## cubic BaMoO3
LDA (VWN) results
density of states within about 0.2 eV of the Fermi level: 0.379 states/eV per atom

## TaZn2Si (#123)
r2SCAN results
density of states within about 0.2 eV of the Fermi level: 0.447 states/eV per atom
mean Fermi velocity: 6.480 10⁵ m/s
Drude plasma energy (mean over directions): 7.002 eV
Drude plasma energy (in the basal plane): 7.494 eV
Drude plasma energy (along c): 5.897 eV
resistivity times mean free path, ρλ (mean over directions): 8.188 10⁻¹⁶ Ω m²